DFT results

At the r2SCAN+rVV10 shifted to the HSE06 gap level, BaGeSe2 in C2/c shows a calculated offset of the absorption onset above the band gap of 0.10 eV, a lowest photon energy with direct absorption coefficient α_dir ≥ 10 μm⁻¹ of 2.84 eV, an α_dir(589 nm) of 0.00 per μm and an ideal solar cell efficiency η (thickness L = 0.5 μm, direct absorption) of 16.1 %.
At the r2SCAN shifted to the HSE06 gap level, LiScNpS4 in Imma shows a calculated offset of the absorption onset above the band gap of 0.31 eV, a lowest photon energy with direct absorption coefficient α_dir ≥ 10 μm⁻¹ of 3.47 eV, an α_dir(589 nm) of 0.00 per μm and an ideal solar cell efficiency η (thickness L = 0.5 μm, direct absorption) of 6.8 %.
At the r2SCAN shifted to the HSE06 gap level, Dy4Bi2S9 in Pnma (remark: 4f levels left out) shows a calculated offset of the absorption onset above the band gap of 0.39 eV, a lowest photon energy with direct absorption coefficient α_dir ≥ 10 μm⁻¹ of 2.69 eV, an α_dir(589 nm) of 1.1 per μm and an ideal solar cell efficiency η (thickness L = 0.5 μm, direct absorption) of 17.7 %.
According to r2SCAN+rVV10 shifted to the HSE06 gap, K4Re2OCl10 in I4/mmm has a calculated offset of the absorption onset above the band gap of 0.57 eV, a lowest photon energy with direct absorption coefficient α_dir ≥ 10 μm⁻¹ of 3.24 eV, an α_dir(589 nm) of 0.00 per μm and an ideal solar cell efficiency η (thickness L = 0.5 μm, direct absorption) of 2.6 %.
At the r2SCAN shifted to the HSE06 gap level, PmTb3S6 in P21/m (remark: 4f levels left out) shows a calculated offset of the absorption onset above the band gap of 0.62 eV, a lowest photon energy with direct absorption coefficient α_dir ≥ 10 μm⁻¹ of 3.69 eV, an α_dir(589 nm) of 0.036 per μm and an ideal solar cell efficiency η (thickness L = 0.5 μm, direct absorption) of 10.2 %.
According to r2SCAN+U shifted to the HSE06 gap, Gd2W2O7 in I41/a has a calculated offset of the absorption onset above the band gap of 0.51 eV, a lowest photon energy with direct absorption coefficient α_dir ≥ 10 μm⁻¹ of 2.03 eV, an α_dir(589 nm) of 9.4 per μm and an ideal solar cell efficiency η (thickness L = 0.5 μm, direct absorption) of 14.1 %.
According to r2SCAN+rVV10 shifted to the HSE06 gap, LiUSn2S5 in Cmc21 has a calculated offset of the absorption onset above the band gap of 0.34 eV, a lowest photon energy with direct absorption coefficient α_dir ≥ 10 μm⁻¹ of 2.30 eV, an α_dir(589 nm) of 8.6 per μm and an ideal solar cell efficiency η (thickness L = 0.5 μm, direct absorption) of 21.6 %.
According to r2SCAN shifted to the HSE06 gap, calcium tantalum oxynitride in I4/mcm has a calculated offset of the absorption onset above the band gap of 0.13 eV, a lowest photon energy with direct absorption coefficient α_dir ≥ 10 μm⁻¹ of 3.01 eV, an α_dir(589 nm) of 0.00 per μm and an ideal solar cell efficiency η (thickness L = 0.5 μm, direct absorption) of 11.8 %.
According to r2SCAN shifted to the HSE06 gap, SrMoN3 in P1 has a calculated offset of the absorption onset above the band gap of 0.19 eV, a lowest photon energy with direct absorption coefficient α_dir ≥ 10 μm⁻¹ of 1.93 eV, an α_dir(589 nm) of 13 per μm and an ideal solar cell efficiency η (thickness L = 0.5 μm, direct absorption) of 25.6 %.
At the r2SCAN+U shifted to the HSE06 gap level, Ca3V10O25 in P1 shows a calculated offset of the absorption onset above the band gap of 0.00 eV, a lowest photon energy with direct absorption coefficient α_dir ≥ 10 μm⁻¹ of 1.80 eV, an α_dir(589 nm) of 8.3 per μm and an ideal solar cell efficiency η (thickness L = 0.5 μm, direct absorption) of 28.0 %.
At the r2SCAN shifted to the HSE06 gap level, TlAgS in Pnma shows a calculated offset of the absorption onset above the band gap of 0.25 eV, a lowest photon energy with direct absorption coefficient α_dir ≥ 10 μm⁻¹ of 2.35 eV, an α_dir(589 nm) of 7.6 per μm and an ideal solar cell efficiency η (thickness L = 0.5 μm, direct absorption) of 26.3 %.
At the r2SCAN+rVV10 shifted to the HSE06 gap level, CsScGeSe3 in P21/m shows a calculated offset of the absorption onset above the band gap of 0.13 eV, a lowest photon energy with direct absorption coefficient α_dir ≥ 10 μm⁻¹ of 2.28 eV, an α_dir(589 nm) of 4.9 per μm and an ideal solar cell efficiency η (thickness L = 0.5 μm, direct absorption) of 26.6 %.
At the r2SCAN shifted to the HSE06 gap level, Pb3O5 in Cmce shows a calculated offset of the absorption onset above the band gap of 0.27 eV, a lowest photon energy with direct absorption coefficient α_dir ≥ 10 μm⁻¹ of 2.48 eV, an α_dir(589 nm) of 0.046 per μm and an ideal solar cell efficiency η (thickness L = 0.5 μm, direct absorption) of 15.9 %.
At the r2SCAN+rVV10 shifted to the HSE06 gap level, K2TiS3 in C2/c shows a calculated offset of the absorption onset above the band gap of 0.01 eV, a lowest photon energy with direct absorption coefficient α_dir ≥ 10 μm⁻¹ of 2.24 eV, an α_dir(589 nm) of 0.00 per μm and an ideal solar cell efficiency η (thickness L = 0.5 μm, direct absorption) of 19.9 %.
According to r2SCAN+U shifted to the HSE06 gap, Co2Mn3Ti(PO4)6 in P1 has a calculated offset of the absorption onset above the band gap of 0.20 eV, a lowest photon energy with direct absorption coefficient α_dir ≥ 10 μm⁻¹ of 2.43 eV, an α_dir(589 nm) of 0.00 per μm and an ideal solar cell efficiency η (thickness L = 0.5 μm, direct absorption) of 13.2 %.
At the r2SCAN shifted to the HSE06 gap with spin–orbit coupling level, Cs3La2BiSe6 in C2/m shows a calculated offset of the absorption onset above the band gap of 0.06 eV, a lowest photon energy with direct absorption coefficient α_dir ≥ 10 μm⁻¹ of 2.75 eV, an α_dir(589 nm) of 0.00 per μm and an ideal solar cell efficiency η (thickness L = 0.5 μm, direct absorption) of 7.9 %.
At the r2SCAN shifted to the HSE06 gap level, ordered Sr3.5Ca0.5IrO6 in R32 shows a calculated offset of the absorption onset above the band gap of 0.05 eV, a lowest photon energy with direct absorption coefficient α_dir ≥ 10 μm⁻¹ of 1.47 eV, an α_dir(589 nm) of 1.7 per μm and an ideal solar cell efficiency η (thickness L = 0.5 μm, direct absorption) of 20.8 %.
According to r2SCAN shifted to the HSE06 gap, SrCeAg2F8 in Pmmm has a calculated offset of the absorption onset above the band gap of 0.16 eV, a lowest photon energy with direct absorption coefficient α_dir ≥ 10 μm⁻¹ of 1.91 eV, an α_dir(589 nm) of 4.4 per μm and an ideal solar cell efficiency η (thickness L = 0.5 μm, direct absorption) of 24.2 %.
At the r2SCAN+U shifted to the HSE06 gap level, Fe3VSb2(PO4)6 in P1 shows a calculated offset of the absorption onset above the band gap of 0.06 eV, a lowest photon energy with direct absorption coefficient α_dir ≥ 10 μm⁻¹ of 4.32 eV, an α_dir(589 nm) of 0.00 per μm and an ideal solar cell efficiency η (thickness L = 0.5 μm, direct absorption) of 6.6 %.
At the r2SCAN+rVV10 shifted to the HSE06 gap level, Pd2CrO6 in P-1 shows a calculated offset of the absorption onset above the band gap of 0.66 eV, a lowest photon energy with direct absorption coefficient α_dir ≥ 10 μm⁻¹ of 2.20 eV, an α_dir(589 nm) of 0.00 per μm and an ideal solar cell efficiency η (thickness L = 0.5 μm, direct absorption) of 12.1 %.
According to r2SCAN+rVV10 shifted to the HSE06 gap, Tl3Bi2TiTe6 in C2/m has a calculated offset of the absorption onset above the band gap of 0.32 eV, a lowest photon energy with direct absorption coefficient α_dir ≥ 10 μm⁻¹ of 1.43 eV, an α_dir(589 nm) of 11 per μm and an ideal solar cell efficiency η (thickness L = 0.5 μm, direct absorption) of 20.8 %.
According to r2SCAN+rVV10 shifted to the HSE06 gap, Ba2ZrTe4 in P21/m has a calculated offset of the absorption onset above the band gap of 0.16 eV, a lowest photon energy with direct absorption coefficient α_dir ≥ 10 μm⁻¹ of 2.57 eV, an α_dir(589 nm) of 0.84 per μm and an ideal solar cell efficiency η (thickness L = 0.5 μm, direct absorption) of 18.1 %.
At the r2SCAN+rVV10 shifted to the HSE06 gap level, Na2AgPSe4 in I-4 shows a calculated offset of the absorption onset above the band gap of 0.25 eV, a lowest photon energy with direct absorption coefficient α_dir ≥ 10 μm⁻¹ of 2.91 eV, an α_dir(589 nm) of 1.1 per μm and an ideal solar cell efficiency η (thickness L = 0.5 μm, direct absorption) of 18.4 %.
At the r2SCAN+rVV10 shifted to the HSE06 gap level, AsBr5Cl6 in P-1 shows a calculated offset of the absorption onset above the band gap of 0.14 eV, a lowest photon energy with direct absorption coefficient α_dir ≥ 10 μm⁻¹ of 3.00 eV, an α_dir(589 nm) of 0.00 per μm and an ideal solar cell efficiency η (thickness L = 0.5 μm, direct absorption) of 17.1 %.
According to r2SCAN+U shifted to the HSE06 gap, Magnéli phase Ti6O11 has a calculated offset of the absorption onset above the band gap of 0.11 eV, a lowest photon energy with direct absorption coefficient α_dir ≥ 10 μm⁻¹ of 1.42 eV, an α_dir(589 nm) of 16 per μm and an ideal solar cell efficiency η (thickness L = 0.5 μm, direct absorption) of 28.8 %.
At the r2SCAN shifted to the HSE06 gap with spin–orbit coupling level, Sr2CaBi2 in P-3m1 shows a calculated offset of the absorption onset above the band gap of 0.54 eV, a lowest photon energy with direct absorption coefficient α_dir ≥ 10 μm⁻¹ of 1.45 eV, an α_dir(589 nm) of 34 per μm and an ideal solar cell efficiency η (thickness L = 0.5 μm, direct absorption) of 6.0 %.
At the r2SCAN+rVV10 shifted to the HSE06 gap level, LiTl2USe4 in P2/m shows a calculated offset of the absorption onset above the band gap of 0.40 eV, a lowest photon energy with direct absorption coefficient α_dir ≥ 10 μm⁻¹ of 2.48 eV, an α_dir(589 nm) of 4.4 per μm and an ideal solar cell efficiency η (thickness L = 0.5 μm, direct absorption) of 21.4 %.
At the r2SCAN+rVV10 shifted to the HSE06 gap level, Ba3GeI2 in Fddd shows a calculated offset of the absorption onset above the band gap of 0.13 eV, a lowest photon energy with direct absorption coefficient α_dir ≥ 10 μm⁻¹ of 1.23 eV, an α_dir(589 nm) of 19 per μm and an ideal solar cell efficiency η (thickness L = 0.5 μm, direct absorption) of 16.8 %.
According to r2SCAN+U shifted to the HSE06 gap, Y2NiCoO6 in P21/c has a calculated offset of the absorption onset above the band gap of 0.32 eV, a lowest photon energy with direct absorption coefficient α_dir ≥ 10 μm⁻¹ of 2.14 eV, an α_dir(589 nm) of 2.9 per μm and an ideal solar cell efficiency η (thickness L = 0.5 μm, direct absorption) of 17.2 %.
According to r2SCAN+rVV10 shifted to the HSE06 gap, Rb4Ru2OCl10 in I4/mmm has a calculated offset of the absorption onset above the band gap of 0.27 eV and a lowest photon energy with direct absorption coefficient α_dir ≥ 10 μm⁻¹ of 1.93 eV.
According to r2SCAN+U shifted to the HSE06 gap, Ca2La8Cr5Ti5O30 in P-1 has a calculated offset of the absorption onset above the band gap of 0.37 eV, a lowest photon energy with direct absorption coefficient α_dir ≥ 10 μm⁻¹ of 1.59 eV, an α_dir(589 nm) of 7.3 per μm and an ideal solar cell efficiency η (thickness L = 0.5 μm, direct absorption) of 21.0 %.
According to r2SCAN shifted to the HSE06 gap with spin–orbit coupling, Sr5Bi2Te2S6 in P-3m1 has a calculated offset of the absorption onset above the band gap of 0.03 eV, a lowest photon energy with direct absorption coefficient α_dir ≥ 10 μm⁻¹ of 1.73 eV, an α_dir(589 nm) of 14 per μm and an ideal solar cell efficiency η (thickness L = 0.5 μm, direct absorption) of 21.4 %.